Simulation summary

the CH₂ adsorbate on Pt(111) was studied in rev-vdW-DF2, where its shortest interfacial C–Pt bond, adsorbate C to surface Pt equals 2.04 Å and its adsorbate C–H bond length equals 1.10 Å.